Simulation summary

We ran PBEsol on HSE06 geometries on S on O's site next to a vacancy of Si in alpha-quartz SiO2 in P3221 (charge -1, spin 1/2, about C1 symmetry) (remark: this charge is never the stable one) and found that its total net spin on oxygen atoms is 0.43 electrons, its total net spin on sulfur atoms is 0.54 electrons and its total net spin on silicon atoms is 0.04 electrons.
We ran PBEsol on HSE06 geometries on a complex of interstitial oxygen and interstitial oxygen in cubic Y2O3 (defect charge -1, electron spin 1/2, point symmetry ~C1) (remark: this charge is never the stable one) and found that its total net spin on oxygen atoms is 0.99 electrons and its total net spin on yttrium atoms is 0.01 electrons.
When a complex of strontium at the zirconium position and tantalum at the zirconium position in monoclinic ZrO2 in P21/c, #14 (defect charge 0, electron spin 1/2, point symmetry ~C1) is calculated with HSE06 (remark: this charge is never the stable one), the total net spin on oxygen atoms is 1.02 electrons, the total net spin on strontium atoms is 0.02 electrons, the total net spin on tantalum atoms is 0.00 electrons and the total net spin on zirconium atoms is -0.03 electrons.
When a complex of sulfur at the oxygen position and an oxygen monovacancy in wurtzite ZnO in P63mc, #186 (charge state +1, total spin 1/2, point group approx. Cs) is calculated with r2SCAN on HSE06 geometries (remark: this charge is never the stable one), the total net spin on oxygen atoms is 0.34 electrons, the total net spin on sulfur atoms is 0.05 electrons and the total net spin on zinc atoms is 0.61 electrons.
We ran PBEsol on HSE06 geometries on Zn on Sn's site next to a vacancy of O in rutile SnO2 in P42/mnm (charge +1, spin 1/2, about Cs symmetry) and found that its total net spin on oxygen atoms is 1.03 electrons, its total net spin on tin atoms is -0.03 electrons and its total net spin on zinc atoms is -0.01 electrons.
We ran PBEsol on HSE06 geometries on ruthenium at the titanium position in rutile TiO2 (charge state +3, total spin 1/2, point group approx. Cs) and found that its total net spin on oxygen atoms is 0.34 electrons, its total net spin on ruthenium atoms is 0.60 electrons and its total net spin on titanium atoms is 0.07 electrons.